Computed values

Q: What does r2SCAN on HSE06 geometries give for the Cᵢ defect in 4H-SiC (space group P6₃mc, #186) (4H polytype, charge 0, spin 1, about Cs symmetry, nucleus: Si with 4 C at 1.78 to 1.88 Å, 2.56 Å from the atom with the most spin)?
A: The net spin on the atom (in its Voronoi cell) is 0.073 electrons.

Q: What does PBEsol on HSE06 geometries give for the Ni_{Hf} defect in monoclinic HfO₂ (space group P2₁/c, #14) (charge +1, spin 1/2, about C1 symmetry, nucleus: Hf with 7 O at 2.03 to 2.40 Å, 2.4 Å from the atom with the most spin) (remark: a lower, rearranged state exists; the ground state is unsure)?
A: The net spin on the atom (in its Voronoi cell) is -0.007 electrons.

Task: estimate the HSE06 result for a vacancy of Si in zinc-blende SiGe (space group F-43m) (an ordered alloy, charge -3, spin 1/2, about C2v symmetry, nucleus: Si with 4 Ge at 2.40 to 2.42 Å, 6.32 Å from the atom with the most spin, mean of 2 alike).
Answer: net spin on the atom (in its Voronoi cell) 0.017 electrons, net s spin on the atom (in its PAW sphere) 0.001 electrons and net p spin on the atom (in its PAW sphere) 0.006 electrons

Q: What does PBEsol on HSE06 geometries give for the Mg_{Si} defect in diamond cubic Si (charge 0, spin 1, about C3v symmetry, nucleus: Si with 4 Si at 2.34 to 2.36 Å, 5.78 Å from the atom with the most spin, mean of 3 alike)?
A: The net spin on the atom (in its Voronoi cell) is 0.009 electrons.

Task: estimate the r2SCAN on HSE06 geometries result for the P_{N} defect in β-Si₃N₄ (charge -1, spin 1/2, on the N site with 3 Si at a mean 1.74 Å, about C1 symmetry, nucleus: Si with 4 N at 1.72 to 1.80 Å and 1 Si at 2.45 Å, 2.45 Å from the atom with the most spin) (remark: this charge is never the stable one).
Answer: net spin on the atom (in its Voronoi cell) 0.179 electrons

Q: What does PBEsol on HSE06 geometries give for the Al_{Si}-N_{O} associate in alpha-quartz SiO₂ (space group P3₂21, #154) (charge +1, spin 1/2, about C1 symmetry, nucleus: Si with 3 O at 1.59 to 1.63 Å and 1 N at 1.82 Å, 1.82 Å from the atom with the most spin)?
A: The net spin on the atom (in its Voronoi cell) is 0.010 electrons.

Task: estimate the r2SCAN on HSE06 geometries result for the v_{Si}-Hᵢ associate in sinoite (Si₂N₂O) (charge -2, spin 1/2, about C1 symmetry, nucleus: Si with 3 N at 1.63 to 1.77 Å and 1 O at 1.67 Å, 4.58 Å from the atom with the most spin).
Answer: net spin on the atom (in its Voronoi cell) 0.005 electrons

Task: estimate the HSE06 result for a vacancy of O in monoclinic ZrO2 (space group P21/c) (charge -1, spin 1/2, on the O site with 4 Zr at a mean 2.21 Å, about C1 symmetry, nucleus: Zr with 6 O at 2.07 to 2.26 Å, 3.43 Å from the atom with the most spin).
Answer: net spin on the atom (in its Voronoi cell) 0.080 electrons, net s spin on the atom (in its PAW sphere) 0.008 electrons, net p spin on the atom (in its PAW sphere) 0.002 electrons and net d spin on the atom (in its PAW sphere) 0.039 electrons